According to BSE on r²SCAN, formonitrile in Imm2 has a linear dichroism in N K-edge XAS of 15.862 Mb and a BSE depth of the lowest-energy N K-edge XAS peak below the CBM of 6.2 eV.

At the BSE on r²SCAN level, F6 N1 O2 P1 in C2/m shows a linear dichroism in N K-edge XAS of 22.997 Mb and a BSE depth of the lowest-energy N K-edge XAS peak below the CBM of 9.6 eV.

At the BSE on r²SCAN level, F6 H3 N1 in P1 shows a linear dichroism in N K-edge XAS of 19.109 Mb and a BSE depth of the lowest-energy N K-edge XAS peak below the CBM of 9.3 eV.